First-principles data

With r2SCAN, we obtain for ScMg2Al (F-43m) a shear modulus of 40 GPa and a modulus of elasticity of 97 GPa.

With r2SCAN, we obtain for rhombohedral TiZr₃N₄ (R-3m, rhombohedral) a shear modulus of 164 GPa and a modulus of elasticity of 408 GPa.

Calculations on tetragonal AlNi₅Fe₂ (P4/mmm, tetragonal) with r2SCAN yield a shear modulus of 90 GPa and a modulus of elasticity of 234 GPa.

With r2SCAN, we obtain for rhombohedral Sc₂Sr₃O₆ (R-3c, rhombohedral) a shear modulus of 64 GPa and a modulus of elasticity of 159 GPa.

Calculations on Ca3Ni2O7 (Cmc21) with r2SCAN yield a shear modulus of 74 GPa and a modulus of elasticity of 193 GPa.

Calculations on rhombohedral Ni₈YCa₃ (R3m, rhombohedral) with r2SCAN yield a shear modulus of 42 GPa and a modulus of elasticity of 113 GPa.

With r2SCAN, we obtain for Bi2MgSnO6 (R3) a shear modulus of 44 GPa and a modulus of elasticity of 114 GPa.

With r²SCAN+rVV10, we obtain for orthorhombic Zn₂HgS₃ (Fdd2, orthorhombic) a shear modulus of 26 GPa and a modulus of elasticity of 70 GPa.

Calculations on Sc4SiS2 (Cmmm) with r2SCAN yield a shear modulus of 50 GPa and a modulus of elasticity of 124 GPa.

Experimentally, BaFe12O19 (P63/mmc) has a Young's modulus of 152 GPa (298 K, isotropic material). With r²SCAN+U, we obtain for M-type hexaferrite BaM a shear modulus of 81.3 GPa and a modulus of elasticity of 212 GPa.

Calculations on monoclinic Mg₃BO₅H₂F (Pm, monoclinic) with r2SCAN yield a shear modulus of 65 GPa and a modulus of elasticity of 165 GPa.

Calculations on MgTi4Co5 (R-3m) with r2SCAN yield a shear modulus of 90.9 GPa and a modulus of elasticity of 227 GPa.